Ca4PtAu in C2/c, (001) surface, 10.9 Å film by r2SCAN -> average DOS within approximately ±0.2 eV of the Fermi level 0.629 states/eV per atom
(100)-oriented Al8Au surface in #139, 8.5-Å-thick slab by GAM (remark: doubtful) -> average DOS within approximately ±0.2 eV of the Fermi level 0.345 states/eV per atom